Calculations on the negatively charged NV center in cubic SiC strained by (+0.5%, +0.5%, 0%) with ¹³C and ²⁹Si abundances of 0.5% and 1.5% with VASP (PBE) and PyCCE yield an isotropic ¹³C hyperfine coupling constant A_iso at C1 of 39.8 MHz, a nuclear-spin memory qubits per defect center of 0.193, a T2* of 4.95 µs and a spin-echo decoherence time T2 of 3.16 ms.